DFT results

FrAgF3 in I4/mcm, no. 140 by DFT-r2SCAN => occupation n_4d per Ag atom 9.3, barycentre of the filled part of the Ag 4d band referenced to the valence band edge E_v -2.91 eV, occupation n_2p per F atom 5.7, barycentre of the filled part of the F 2p band referenced to the valence band edge E_v -3.24 eV
Zr3AuN in Pm-3m by DFT-r2SCAN => imaginary part of the interband dielectric function at 0.5 eV 4.9, imaginary part of the interband dielectric function at 0.75 eV 21, imaginary part of the interband dielectric function at 1 eV 30, imaginary part of the interband dielectric function at 1.25 eV 20, imaginary part of the interband dielectric function at 1.5 eV 20, imaginary part of the interband dielectric function at 2 eV 22